Formula, Case, Theory, Remark, Result
otherwise clean InP(111)A 2×2 surface, "reaction Cl* + H* → HCl(g) (recombinative desorption) at two bonded surface atoms (In-Cl and P-H), cell cross-section 1.80 nm² parallel to the surface", r²SCAN+rVV10, not checked against measurements, E_rxn to fully separated products 1.46 eV; energy of reaction to the adsorbed products (desorption not included) 1.09 eV; desorption energy of the gaseous product 0.37 eV
amorphous Ta3N5, "reaction Ta-N + HBr → Ta-Br + H-N of one molecule with one Ta-N bond, at one 2.04 Å bond picked as typical, with the attacked Ta bonded to 5 N, and the leaving N to 4 Ta at angles of 97°, 98° and 140° to the bond", r²SCAN on r²SCAN+rVV10 geometries, the same calculation in r2SCAN+rVV10 missed its lab check on reaction energies; a learned potential made the glass; other bonds change too; the search is unsure in glasses with a metal; the molecule splits at another bond first; the attacked bond doesn't fully break, E(product) − E(empty glass) − E(free molecule) 2.87 eV
the reaction SiOC(CH3)(CHC(CH3)(O))* → acac* + Si* on Pt(111), acac: acetylacetonate, r²SCAN+rVV10//rev-vdW-DF2, not checked against measurements, "energy change of the surface reaction, each species adsorbed on its own 0.77 eV"
ligand dissociation Ti(CH₃CH(CH₂)O)* → Ti* + CH₃CH(CH₂)O* on the mixed Si/Ti-terminated (0001) face of Ti₅Si₃, -, optB88-vdW//rev-vdW-DF2, this method puts whole depositions too far uphill; the program warned about an electronic state, "energy change of the surface reaction, each species adsorbed on its own 0.43 eV"
β-Si₃N₄(0001) with a mixed termination of 6.0 NH and 6.0 Cl per nm², "etch step (*N)2SiCl2 + HF(g) → (*N)SiCl2F + *NH (HF breaking the Si-N back bond; once the site has reacted with 1 HCl; the site also has a dative bond to *NH2), computational cell spanning 1.50 nm² in the surface plane", HSE06-D3(BJ)//r²SCAN+rVV10, not checked against measurements; includes the relief of any strain from the step before; other bonds change too, reaction energy from separated reactants to product -1.68 eV
the reaction Al(CH3)2Cl2* → Al(CH3)Cl2* + CH3* on Al/Ru-terminated RuAl(110), -, optB88-vdW//rev-vdW-DF2, this method puts whole depositions too far uphill; a bond is so stretched that an adsorbate may be little more than its pieces, "energy change of the surface reaction, each species adsorbed on its own -0.51 eV"
reaction Ti(N(CH3)2)2Cl2* + H* → Ti(N(CH3)2)2Cl* + HCl* on Si-terminated C49-TiSi2(021) (axes a < c < b), -, rev-vdW-DF2, this method puts whole depositions too far uphill, "energy change of the surface reaction, each species adsorbed on its own 1.26 eV"
amorphous Al2SiO5, "reaction Al-O + HBr → Al-Br + H-O of one molecule with one Al-O bond, at one 1.81 Å bond picked as typical, with the attacked Al bonded to 4 O, and the leaving O to 3 Al at angles of 110° and 115° to the bond", r²SCAN on r²SCAN+rVV10 geometries, the same calculation in r2SCAN+rVV10 missed its lab check on reaction energies; a learned potential made the glass; other bonds change too; the search is unsure in glasses with a metal; the attacked bond doesn't fully break; the search may have missed a lower form, E(product) − E(empty glass) − E(free molecule) 1.34 eV
"α-phase Al₂O₃(0001) surface after hydroxylation, with an areal density of bridging OH of 15.3 nm⁻²", "reaction O-H* + O-SiH3* → (O)2SiH2* + H2 (later ligand exchange; following O-H* + SiH3(NiPr2) → O-SiH3* + HNiPr2; the grafted Si is bonded to one O of the surface), cell cross-section 1.37 nm² parallel to the surface", ωB97M-V//r²SCAN+rVV10, not checked against measurements, "best-site reaction energy, products separated -0.32 eV"
cyclo[CH(SiI₂)CHCHCHCH]* → cyclo[CH(SiI)CHCHCHCH]* + I* on the Si-terminated ZrSi₂(021) surface (axes c < a < b), -, optB88-vdW//rev-vdW-DF2, not checked against measurements, "energy change of the surface reaction, each species adsorbed on its own -0.94 eV"
the reaction Cu(CH3CH(CH2)CH3)* → Cu* + CH3CH(CH2)CH3* on Al/Cu-terminated η2-CuAl(001) (axes b < c < a), -, optB88-vdW//rev-vdW-DF2, this method puts whole depositions too far uphill, "energy change of the surface reaction, each species adsorbed on its own -0.06 eV"
α-cristobalite SiO₂(101) with a single-silanol surface concentration of 4.9 × 10¹⁴ cm⁻², "reaction O-Si(OEt)3* + O → O-Si(OEt)2(OCHMe)* + OH (hydrogen abstraction by a radical; following O-H* + Si(OEt)4 → O-Si(OEt)3* + EtOH; the grafted Si is bonded to one O of the surface), calculated in a cell of 1.63 square nanometers", r²SCAN+rVV10, not checked against measurements, reaction energy from separated reactants to separated products -0.38 eV; relative energy of the adsorbed product state before desorption (separated reactants = 0) -0.58 eV; desorption energy of the gas-phase product 0.20 eV
SiH₃CH₃* dissociating into SiH₂CH₃* and H* on Ru/Si-terminated RuSi (CsCl type) (110) precovered with 2.1 trimethylenemethane per square nanometre, "0.97 nm² cell, tmm: trimethylenemethane", r²SCAN+rVV10//rev-vdW-DF2, not checked against measurements; it may split as it lands, "energy change of the surface reaction, each species adsorbed on its own -0.16 eV"
otherwise clean GaAs(110), "reaction SiH3* → SiH2* + H* (decomposition of an adsorbed fragment; the group's H moves to a surface Ga atom that is two bonds from its site, and its Si atom bonds to a surface As atom that is three or more bonds from its site) at two bonded surface atoms (Ga-SiH3 and As-H), 1.35 nm² cell", HSE06-D3(BJ)//r²SCAN+rVV10, not checked against measurements, "reaction energy, E(products) − E(reactants) 0.17 eV; ΔE to the best-site product found 0.04 eV"
reaction Cu(P(CH3)3)(Cp)* + H* → Cu(P(CH3)3)* + CpH* on Cu(111), -, r²SCAN+rVV10//rev-vdW-DF2, this method puts whole depositions too far uphill, "energy change of the surface reaction, each species adsorbed on its own 0.29 eV"
elementary step SiCl₃N(CH₃)₂* → N(CH₃)₂* + SiCl₃* over Mo/Si-terminated MoSi₂(110) (tetragonal phase), -, r²SCAN+rVV10//rev-vdW-DF2, not checked against measurements, "energy change of the surface reaction, each species adsorbed on its own -0.04 eV"
reaction Ti(cyclo[CCHCHCHCHCH])(C6H6)* → Ti(C6H6)* + cyclo[CCHCHCHCHCH]* on Si-terminated TiSi(210) (axes b < c < a), -, r²SCAN+rVV10//rev-vdW-DF2, "this method puts whole depositions too far uphill; an adsorbate's ring lies on the surface, and has nearly left its metal", "energy change of the surface reaction, each species adsorbed on its own -0.05 eV"
otherwise H-terminated Ge(110), "reaction PH2* + H* → PH* + H2(g) (elimination from an adsorbed fragment; the group's H leaves with the other site's H) at two bonded surface atoms (Ge-PH2 and Ge-H), cell cross-section 1.36 nm² parallel to the surface", r²SCAN+rVV10, not checked against measurements; the path's product lies well above the lowest, E_rxn to fully separated products 1.99 eV; energy of reaction to the adsorbed products (desorption not included) 1.95 eV; desorption energy of the gaseous product 0.04 eV
"unpassivated Si₀.₅Ge₀.₅(100), p(2×2) buckled-dimer reconstruction", "etch step (*Ge)(*GeCl)(*Si)SiCl → (*Ge)(*Si)SiCl2 + *Ge (Cl moving from its neighbour; once the site has reacted with 1 Cl2), computational cell spanning 1.22 nm² in the surface plane", r²SCAN+rVV10, not checked against measurements; one random arrangement of the alloy, reaction energy 1.17 eV
amorphous phase of Hf₂Si₂O₅N₂, "reaction Hf-O + HBr → Hf-Br + H-O of one molecule with one Hf-O bond, for one representative 1.97 Å Hf–O bond, attacked Hf coordinated by 4 O and 2 N, leaving O by 2 Hf, Hf–O–Hf angle 132°", r²SCAN+rVV10, this method missed its lab check on reaction energies; a learned potential made the glass; other bonds change too; the search is unsure in glasses with a metal; the molecule falls apart with no barrier; the attacked bond doesn't fully break, E(product) − E(empty glass) − E(free molecule) 0.89 eV
*H₂O → *OH + *H over Ir(100), -, rev-vdW-DF2, not checked against measurements, "energy change of the surface reaction, each species adsorbed on its own -0.44 eV"
non-crystalline SiOₓ of composition x = 1.75 (Si₄₀O₇₀ cell), "reaction Si-O + HBr → Si-Br + H-O of one molecule with one Si-O bond, one bond chosen as representative, 1.62 Å long, coordination 4 O at the attacked Si and 2 Si at the leaving O, angle at that O 127°", rev-vdW-DF2 on r²SCAN+rVV10 geometries, the same calculation in r2SCAN+rVV10 missed its lab check on reaction energies; the glass is a bond-switching model; the attacked bond doesn't fully break, E(product) − E(empty glass) − E(free molecule) 1.29 eV
the reaction Ni(tmeda)Cl2* + H* → Ni(tmeda)Cl* + HCl* on Ni/Si-terminated NiSi(010) (axes b < a < c), tmeda: tetramethylethylenediamine, optB88-vdW//rev-vdW-DF2, this method puts whole depositions too far uphill, "energy change of the surface reaction, each species adsorbed on its own 0.87 eV"
"elementary step SiHCl₃* → SiHCl₂* + Cl* on the Pt-precovered (17.7 per nm²) Si-terminated PtSi(011) surface, axes b < a < c", 1.58 nm² of surface per periodic cell, rev-vdW-DF2, not checked against measurements; an adsorbed state may be short-lived; it may split as it lands, "energy change of the surface reaction, each species adsorbed on its own -0.85 eV"
elementary step H₂* → 2H* on Mo(321) in the presence of 3.6 N(CH₃)₂* per nm², 1.11 nm² of surface per periodic cell, RPBE//rev-vdW-DF2, not checked against measurements; an adsorbed state may be short-lived; it may split as it lands, "energy change of the surface reaction, each species adsorbed on its own -1.30 eV"
*Al(CH₂CHCH₂)Cl₂ → *Al(CH₂CHCH₂)Cl + *Cl on Ni₂Al₃(101̄1) (Al-terminated), -, r²SCAN+rVV10//rev-vdW-DF2, this method puts whole depositions too far uphill, "energy change of the surface reaction, each species adsorbed on its own -0.48 eV"
(2×1) Si(100) with one hydrogen atom chemisorbed on each atom of the surface dimers, "etch step (*Si)2(*SiH)CH + H2O2(g) → (*Si)(*SiH)CH(OH) + *Si(OH) (H2O2 breaking the C-Si back bond; C in place of the reacting Si atom), computational cell spanning 1.18 nm² in the surface plane", r²SCAN+rVV10, not checked against measurements, reaction energy from separated reactants to product -2.77 eV
splitting of surface-bound HI into hydrogen and iodine adatoms on the (0001) face of ruthenium already carrying 6.9 CH₃ per square nanometer, 1.02 nm² of surface per periodic cell, optB88-vdW//rev-vdW-DF2, not checked against measurements, "energy change of the surface reaction, each species adsorbed on its own -2.11 eV"
the reaction SiH3Br* → SiH3* + Br* on Si-terminated HfSi(210) (axes b < c < a), -, r²SCAN+rVV10//rev-vdW-DF2, not checked against measurements, "energy change of the surface reaction, each species adsorbed on its own -0.37 eV"
ZrHCl₃* → ZrCl₃* + H* step on Al-terminated D0₂₃-ZrAl₃(110), -, optB88-vdW//rev-vdW-DF2, this method puts whole depositions too far uphill, "energy change of the surface reaction, each species adsorbed on its own 0.55 eV"
"fluorinated monoclinic ZrO2(-111), with 18.0 F per nm²", "ligand transfer F* + SnCl4 → Cl* + SnFCl3, which hands Cl to a top Zr atom (originally bonded to 5 F and 3 O), 1.33 nm² cell", ωB97M-V//r²SCAN+rVV10, "not checked against measurements; the ligand ends on another atom; the starting site has a lower form; the surface is metastable, as it has a lower form", reaction energy from the separated reactants to the separated products 0.67 eV; product desorption energy 0.73 eV
the reaction Rh(chd)* + O* → Rh(cyclo[CH2CHCHCHCHCH])* + OH* on Rh(100), "chd: 1,3-cyclohexadiene", rev-vdW-DF2, this method puts whole depositions too far uphill; a bond is so stretched that an adsorbate may be little more than its pieces, "energy change of the surface reaction, each species adsorbed on its own -0.60 eV"